{"compound": "NaScSe2O6", "space_group": "Pnma, orthorhombic", "system": "+2.25% [010]/[100] shear strain", "method": "r²SCAN", "remark": "doubtful: the cells may differ in a second way, such as a distortion that only some of them made, so their differences needn't come from the stated change", "hole mass (harmonic mean over directions) [m_e]": 1.929, "energy relative to the unstrained cell [meV/atom]": -1.596}
{"compound": "LaBiGa2O6", "space_group": "P4/mmm", "system": "at 12 GPa", "method": "GGA-PBE", "remark": "doubtful", "hole mass (harmonic mean over directions) [m_e]": 1.251}
{"compound": "ordered Cd0.5Zn0.5Te", "space_group": "Cm, monoclinic", "system": "(001) plane strained biaxially by -1.5%", "method": "GGA-PBEsol", "hole mass (harmonic mean over directions) [m_e]": 0.198, "energy relative to the unstrained cell [meV/atom]": 3.096, "mean in-plane stress, positive in tension [GPa]": -1.005}
{"compound": "Ta2O5 (tantalum pentoxide)", "space_group": "Cm, monoclinic", "method": "GGA-PBEsol", "hole mass (harmonic mean over directions) [m_e]": 2.165}
{"compound": "CdSn3O4", "space_group": "P4mm, tetragonal", "method": "r²SCAN+D3(BJ)", "hole mass (harmonic mean over directions) [m_e]": 0.811}
{"compound": "ZnGeO2", "space_group": "Cm, monoclinic", "system": "in the unit cell of SnGeO2", "method": "rev-vdW-DF2", "hole mass (harmonic mean over directions) [m_e]": 1.418}
{"compound": "ordered GaSe0.5S0.5", "space_group": "P-6m2, hexagonal", "method": "r²SCAN+D3(BJ)", "hole mass (harmonic mean over directions) [m_e]": 0.344}
{"compound": "HfO2", "space_group": "Pca21", "system": "+1% biaxial strain in the (001) plane", "method": "GGA-PBE", "hole mass (harmonic mean over directions) [m_e]": 1.905, "mean in-plane stress, positive in tension [GPa]": 4.058}
{"compound": "Zn2Ge2AsP3", "space_group": "C2, monoclinic", "system": "at p = 6 GPa", "method": "r²SCAN", "hole mass (harmonic mean over directions) [m_e]": 0.220}
{"compound": "NaYbSe2", "space_group": "R-3m, rhombohedral", "method": "mBJ+SOC", "remark": "4f levels left out", "hole mass (harmonic mean over directions) [m_e]": 0.521}
{"compound": "ordered Mg0.5Hg0.5Te", "space_group": "P3m1, trigonal", "method": "WC", "hole mass (harmonic mean over directions) [m_e]": 0.154, "shear modulus (Hill average) [GPa]": 11.12, "Young's modulus (Hill average) [GPa]": 30.41, "elastic constant C11 [GPa]": 55.26, "elastic constant C12 [GPa]": 32.60}
{"compound": "NaF", "space_group": "Pm-3m", "method": "DFT-LDA", "hole mass (harmonic mean over directions) [m_e]": 2.320}
{"compound": "InPS4", "space_group": "I-4, tetragonal", "method": "DFT-LDA", "hole mass (harmonic mean over directions) [m_e]": 0.901}
{"compound": "Li2AgAuPd2O4", "space_group": "Pmm2, orthorhombic", "system": "(100) plane strained biaxially by -1%", "method": "GGA-PBE", "remark": "doubtful: the gap is so narrow that the bands may be inverted", "hole mass (harmonic mean over directions) [m_e]": 0.461}
{"compound": "Lu4Ti3O12", "space_group": "R-3, rhombohedral", "system": "at p = 4 GPa", "method": "rev-vdW-DF2", "hole mass (harmonic mean over directions) [m_e]": 0.924}
{"compound": "Y2SnSiO7", "space_group": "Cm", "system": "on the lattice of Y2GeSiO7", "method": "BLYP+U", "hole mass (harmonic mean over directions) [m_e]": 3.806}
{"compound": "high-pressure delta-vanadium pentoxide", "method": "mBJ", "hole mass (harmonic mean over directions) [m_e]": 2.109}
{"compound": "Tl5RbCl5Br", "space_group": "Pmmm, orthorhombic", "system": "(001) plane strained biaxially by -2.4%", "method": "GGA-PBE", "hole mass (harmonic mean over directions) [m_e]": 0.485, "energy relative to the unstrained cell [meV/atom]": 3.552, "mean in-plane stress, positive in tension [GPa]": -0.680}
{"compound": "CdHgZn6S8", "space_group": "P3m1, trigonal", "method": "GGA-PBEsol", "hole mass (harmonic mean over directions) [m_e]": 0.449}
{"compound": "PbSnO3 (lead metastannate)", "space_group": "Pm-3m, cubic", "system": "at p = 5 GPa", "method": "LDA (VWN)", "remark": "doubtful", "hole mass (harmonic mean over directions) [m_e]": 1.336}
{"compound": "KLaSn2O6", "space_group": "I-42m, tetragonal", "system": "under biaxial strain of -2.25% in the (001) plane, other dimensions fixed", "method": "GGA-PBEsol", "remark": "doubtful", "hole mass (harmonic mean over directions) [m_e]": 1.401}
{"compound": "Bi2PbSnO6", "space_group": "R-3", "method": "GGA-PBE", "hole mass (harmonic mean over directions) [m_e]": 1.176, "shear modulus (Hill average) [GPa]": 31.60, "Young's modulus (Hill average) [GPa]": 80.76, "elastic constant C11 [GPa]": 117.4, "elastic constant C12 [GPa]": 62.49}
{"compound": "Zn2InAl3O8", "space_group": "R-3m, rhombohedral", "method": "GGA-PBEsol", "hole mass (harmonic mean over directions) [m_e]": 1.746}
{"compound": "PbZn5S3Se3", "space_group": "Cm, monoclinic", "method": "DFT-LDA", "hole mass (harmonic mean over directions) [m_e]": 0.600}